Calculated properties

Formula & Method & Remark & E(substitutional Mg) − E(most stable Mg state there) [eV] & Energy difference between the substitutional Mg–vacancy pair on Rh sites and the most stable state of Mg there [eV] \\
\hline
Mg grain-boundary diffusion in the Σ = 11 (113)[1-10] symmetric tilt GB of FCC Rh & r2SCAN meta-GGA & this method missed its lab check & 0.00 & 1.09 \\